DFT results

## MnGaGe (#129), -3.6% biaxial strain in the (100) plane
hybrid DFT (HSE06) results
remark: doubtful
E(ε) − E(0): 28.38 meV per atom
half-trace of the in-plane stress tensor (compression negative): -7.683 GPa

## RbMgH₂F (#123), +1.5% uniaxial strain along [110]
SOGGA11 results
E(ε) − E(0): 0.322 meV per atom
tension-positive uniaxial stress: 0.791 GPa

## 4H-SnS₂ (#186), +1.12% shear strain between [1-100] and [0001]
r2SCAN+rVV10 results
E(ε) − E(0): 0.090 meV per atom
stress in shear: 0.110 GPa

## trirutile MgBi₂O₆, +1% biaxial strain in the (001) plane, other dimensions held
DFT (r2SCAN) results
E(ε) − E(0): 2.254 meV per atom
half-trace of the in-plane stress tensor (compression negative): 2.745 GPa

## CdCN₂ (#166), -0.75% uniaxial strain along [11-20]
DFT (PBEsol) results
E(ε) − E(0): 0.187 meV per atom
tension-positive uniaxial stress: -0.614 GPa

## CaZn3SeTe3 (R3m), -1.6% biaxial strain in the (0001) plane
DFT-LDA results
E(ε) − E(0): 4.268 meV per atom
half-trace of the in-plane stress tensor (compression negative): -1.516 GPa

## Ga3AlP2As2 (R3m), +3% biaxial strain in the (11-20) plane, other dimensions held
r2SCAN+D3(BJ)-ATM results
E(ε) − E(0): 22.85 meV per atom
half-trace of the in-plane stress tensor (compression negative): 5.367 GPa

## antifluorite K₂Te, +4.5% uniaxial strain along [001]
r2SCAN-L results
E(ε) − E(0): 5.522 meV per atom
tension-positive uniaxial stress: 0.896 GPa

## NaCl-type MgTe, +4.5% biaxial strain in the (111) plane, other dimensions held
vdW-DF3-opt1 results
E(ε) − E(0): 35.47 meV per atom
half-trace of the in-plane stress tensor (compression negative): 4.408 GPa

## Mo2Si3C5 (R3m), +2% biaxial strain in the (0001) plane, other dimensions held
PET-OMat-S (machine-learned potential) results
E(ε) − E(0): 12.46 meV per atom
half-trace of the in-plane stress tensor (compression negative): 8.430 GPa

## wurtzite CdS (P63mc), +3% uniaxial strain along [0001], other dimensions held
Stillinger-Weber (force field) results
E(ε) − E(0): 8.308 meV per atom
tension-positive uniaxial stress: 3.521 GPa

## MoPt2-type VNi₂, +3% uniaxial strain along [001]
PET-OMAD-S (machine-learned potential) results
E(ε) − E(0): 8.291 meV per atom
tension-positive uniaxial stress: 7.732 GPa

## ZnTiO₃ (#36), +3% uniaxial strain along [010], other dimensions held
DFT (r2SCAN) results
E(ε) − E(0): 6.133 meV per atom
tension-positive uniaxial stress: 5.995 GPa

## Sr3PbSe4 (P4/mmm), +0.5% biaxial strain in the (001) plane
SevenNet-0+D3(BJ) (machine-learned potential) results
E(ε) − E(0): 0.508 meV per atom
half-trace of the in-plane stress tensor (compression negative): 0.533 GPa

## Pt2NiCuAl2 (R3m), +4.5% shear strain between [1-100] and [11-20]
PET-OMat-S (machine-learned potential) results
E(ε) − E(0): 1.101 meV per atom
stress in shear: 0.442 GPa

## Hf₃TiPd₂ (#99), -2.4% biaxial strain in the (001) plane
TM results
remark: doubtful
E(ε) − E(0): 7.155 meV per atom

## Cu₄Ni₂Sn₃Sb₃ (#155), +2% biaxial strain in the (11-20) plane
HISS results
remark: doubtful
E(ε) − E(0): 5.177 meV per atom

## Co2HfGa (P4/mmm), -1.5% biaxial strain in the (001) plane
MACE-MPA-0 (machine-learned potential) results
E(ε) − E(0): 3.552 meV per atom
half-trace of the in-plane stress tensor (compression negative): -2.796 GPa

## CsScS₂ (#194), -4.5% uniaxial strain along [1-100]
vdW-DF3-opt2 results
E(ε) − E(0): 12.52 meV per atom
tension-positive uniaxial stress: -3.471 GPa

## SrLaAuSTe₂ (#63), +0.8% biaxial strain in the (001) plane
PET-OMat-S (machine-learned potential) results
E(ε) − E(0): 0.944 meV per atom
half-trace of the in-plane stress tensor (compression negative): 0.631 GPa

## MgCdHg₄Te₆ (#156), +1.5% biaxial strain in the (0001) plane, other dimensions held
DFT (r2SCAN) results
E(ε) − E(0): 4.362 meV per atom
half-trace of the in-plane stress tensor (compression negative): 1.271 GPa

## KMgCuS₂ (#13), +1.5% shear strain between [001] and [010]
SevenNet-0 (machine-learned potential) results
E(ε) − E(0): 0.124 meV per atom
stress in shear: 0.102 GPa

## LiCuGa2Se4 (I-4), +0.75% uniaxial strain along [110]
vdW-DF results
E(ε) − E(0): 0.211 meV per atom
tension-positive uniaxial stress: 0.367 GPa

## NaAgF6 (R-3), -1% uniaxial strain along [1-100]
DFT (PBEsol) results
E(ε) − E(0): 0.044 meV per atom
tension-positive uniaxial stress: -0.094 GPa

## rhombohedral ZnIn₂S₄, +1.5% biaxial strain in the (0001) plane
r2SCAN+D3(BJ) results
E(ε) − E(0): 4.078 meV per atom
half-trace of the in-plane stress tensor (compression negative): 1.873 GPa

## InGaS₃ (#36), -2% uniaxial strain along [100]
rVV10 results
E(ε) − E(0): 2.617 meV per atom
tension-positive uniaxial stress: -1.841 GPa

## half-Heusler TiPdGe, +0.75% biaxial strain in the (110) plane
PET-OMat-S (machine-learned potential) results
E(ε) − E(0): 1.396 meV per atom
half-trace of the in-plane stress tensor (compression negative): 1.666 GPa

## Tl₃VO₄ (#44), -1.5% uniaxial strain along [100]
DFT (PBEsol) results
E(ε) − E(0): 0.676 meV per atom
tension-positive uniaxial stress: -0.761 GPa

## ScGaAlN₃ (#107), -1.6% uniaxial strain along [001]
vdW-DF-C09 results
E(ε) − E(0): 2.396 meV per atom
tension-positive uniaxial stress: -4.960 GPa

## hexagonal Al₄SiC₄, +1.5% biaxial strain in the (0001) plane
DFT (PBEsol) results
E(ε) − E(0): 7.097 meV per atom
half-trace of the in-plane stress tensor (compression negative): 6.555 GPa

## hexagonal Sb₂Te, +3% biaxial strain in the (0001) plane, other dimensions held
HSE06+D3(BJ) results
E(ε) − E(0): 20.00 meV per atom
half-trace of the in-plane stress tensor (compression negative): 3.428 GPa

## CuBiOTe (#129), +1.5% uniaxial strain along [100]
PET-MAD-S 1.6 (machine-learned potential) results
E(ε) − E(0): 1.250 meV per atom
tension-positive uniaxial stress: 1.349 GPa